formula, case, functional, remark, "infrared intensity (per cell, summed over both in-plane directions) [km/mol]"
Si(100)-(2×1):H with one H bonded to each Si of every dimer, "band of the bend of CH bonded to two C and Hf (the 5th highest in wavenumber of 6 such; 2 modes per cell) at the reacting site after the step Si-H* + HfCp(NMe2)3 → Si-Hf(C5H5)(NMe2)2* + HNMe2, computational cell 1.2 nm² in area", PBEsol, "not checked against measurements; the product may have lower forms; rough, from few k-points", 7.1